Simulation summary

Task: estimate the DFT-r2SCAN result for tetragonal Sn4Pb2CaBaO12 (P4/mmm) (remark: doubtful: the cell and its end members may not have kept one structure).
Answer: formation energy referenced to the P4/mmm phases of BaPbSn2O6 and CaPbSn2O6 3.678 meV atom⁻¹